DFT results

formula, symmetry, method, enthalpy of formation [eV/atom]
C3 Si2 W1, "P3m1, no. 156", r2SCAN, 0.06
fergusonite YNbO4, C2/c, PBEsol, -3.30